Computed values

At the r2SCAN+rVV10 level, AsH3 on the bare cobalt (0001) surface (not dissociated, surface concentration 1.19E14 cm-2) (remark: this method missed its lab check; at best metastable, as a reacted form is lower in r2SCAN+rVV10) shows an adsorption energy (negative if bound) of -1.07 eV. At the PBEsol ΔSCF on r2SCAN geometries level, an O atom (bonded to 2 Ti at 1.90 to 2.03 Å and 1 Zr at 2.11 Å; 1.8 Å into the amorphous ZrO2 from the electrode's outer plane) in a stack of amorphous ZrO2 layer between (001)-oriented TiN electrodes with an additional 5.2 oxygen atoms per square nanometre (remark: atoms' shifts narrowly missed their lab check; one small model of the interface; the oxide's binding energies are probably too high) shows a core-level O 1s binding energy (from the Fermi level, calibrated to one measured line) of 529.70 eV. At the r2SCAN level, the vanadium interstitial in diamond cubic Si [No. 227] (ground-state structure at each charge state q) (remark: the spin is unsure) shows an isotropic principal value of the elastic dipole (positive if it expands the crystal) (charge 0) of 2.4 eV. According to HISS, an Ir_i center in beta-Si3N4 (N↑ − N↓ equivalent to 1 μB at q = +2 and 2 μB at q = +1) (remark: such values missed their lab check) has a vertical emission energy if radiative (electron capture at charge +2) of 3.46 eV, a vertical photoionization energy (electron release from charge +1) of 5.86 eV, a vertical emission energy if radiative (hole capture at charge +1) of 0.76 eV and a vertical photoionization energy (hole release from charge +2) of 3.17 eV. At the r2SCAN+rVV10 level, the reaction Hf(NMe2)4 → C8H23HfN4* + H* (by C-H scission; Hf(NMe2)4 = tetrakis(dimethylamido)hafnium) at a full inhibitor layer of 3-hexyne (bound by hexyne → C6H9* + H*; 2.6 per nm²), less one molecule per cell, on bare (001) face of TiSi2 in the C54 structure (Strukturbericht notation) (surface cell area 1.57 nm²) (remark: not checked against measurements; the slab has a lower form) shows a reaction energy (from the separated reactants to the adsorbed products) of -1.72 eV. According to r2SCAN-D4//ωB97X-D3(BJ), the gas-phase dissociative electron attachment e⁻ + Si(allyl)Cl3 → SiCl3 + allyl⁻ (remark: not checked against measurements) has a thermochemical threshold energy at 0 K of 2.55 eV. At the r2SCAN level, an Au_Al center in Al3Sc [No. 221] (chemical-potential range limited by precipitation of the pure elements or by vacancies forming spontaneously, without other compounds as competing phases) (remark: not checked against measurements) shows a solution energy (Al-rich, Au from bulk Au) of -0.73 eV and a solution energy (Sc-rich, Au from bulk Au) of -1.38 eV. At the r2SCAN+rVV10 level, a C atom (bonded to 3 H, and to Ru of the surface) of intact adsorbed AlMe3 on Ru(0001) surface with a 1/4 ML p(2×2) oxygen adlayer in hcp hollow sites (coverage = 0.99/nm2) (remark: partly dissociated, with a bond stretched by over 18%; at best metastable, as a reacted form is lower) shows a shortest bond length C-H of 1.09 Å, a longest bond length C-H of 1.11 Å, a bond length C-Ru (to the surface) of 2.22 Å and a height above the adsorbate-free surface's top heavy atom of 1.1 Å. According to ωB97X-D3(BJ), gaseous RuOCl⁺ (singlet, cation of: chlorooxoruthenium) has a zero-point energy of 0.115 eV. At the r2SCAN + one-dimensional multiphonon theory with HSE06 coupling level, a vacancy of Ga in beta-Ga2O3 [C2/m] (on the Ga site with 4 O neighbours at a mean 1.84 Å, net spin 1 μB at charge 0 and 2 μB at charge -1, in a metastable form at charge 0) (remark: one charge is never the lowest (negative U); may be a broken-symmetry spin state; the host also self-traps holes; from an extrapolated curve; other routes probably dominate; such values missed their lab check badly, and real capture can be far faster) shows a direct multiphonon capture cross-section at 300 K (hole capture at charge -1) of 2.9e-15 cm². According to r2SCAN + transition-state theory, an O vacancy in amorphous InGaZnO4 (168-atom sample no. 5) (remark: a learned potential made the glass; not checked against measurements; corrected for the glass's own relaxation) has an activation energy of the defect's diffusivity (charge +2, 100 to 400 °C) of 1.21 eV and a log10 of the diffusivity's Arrhenius prefactor in cm²/s (charge +2, 100 to 400 °C) of -1.5. At the ωB97M-V//ωB97X-D3(BJ) level, the gas-phase dissociation SiF4(NMe3) → SiF3(NMe3) + F (remark: not checked against measurements) shows a bond dissociation energy at 0 K of 6.82 eV. At the transition-state theory on rev-vdW-DF2//r2SCAN+rVV10 level, the reaction Hf(NMe2)4 → Hf(NMe2)3* + NMe2* (Hf(NMe2)4 = tetrakis(dimethylamido)hafnium) at a full inhibitor layer of p-toluidine (bound by toluidine → C7H8N* + ½ H2; 2.0 per nm²) on bare W(110) slab (10 Pa gas pressure, 1.48 nm² cell) (remark: not checked against measurements; an unconfirmed saddle; the inhibitors move aside, over an unknown barrier; with estimated vibrations) shows a log10 of the rate constant of the reaction from the adsorbed state in s⁻¹ (250 °C) of -13.1. At the r2SCAN on r2SCAN+rVV10 geometries level, an O atom (bonded to H and C, and to Si of the surface) of intact adsorbed MeOH on buckled-dimer Si0.5Ge0.5(100)p(2×2) surface without adsorbates (coverage = 0.82/nm2) (remark: one random arrangement of the alloy; less sure, as electrons probably drifted into a level that the hole pulls down) shows a Bader charge of O (with the core hole, counting its charge) of -0.87 e and an adsorbate's gain of Bader electrons with the core hole (which overstates the charge transfer) of 0.32. According to r2SCAN+rVV10, a surface Si atom (bonded to 4 Ni and Si, and to O of the adsorbate; level with the adsorbate-free surface's top heavy atom) beside intact adsorbed W(CO)6 on bare NiSi(010), in the setting Pnma, whose b is the shortest axis (coverage 0.89 per nm²) (remark: the thin slab distorts; the surface is metastable, as it has a lower form; a bond of the surface opens) has a shortest bond length Si-Ni of 2.24 Å, a longest bond length Si-Ni of 2.35 Å, a bond length Si-Si of 2.61 Å and a bond length Si-O (to the adsorbate) of 1.78 Å. At the r2SCAN+rVV10 level, Zn-substituted polar orthorhombic ZrO2 with Zn on 3.12% of cation sites and 1.56% of the O sites vacant to compensate it ((001)-oriented film at -2% biaxial strain, single Zr31ZnO63 special quasirandom structure) shows a density of 6.134 g/cm³ and an effective polar phonon frequency of 311 cm-1.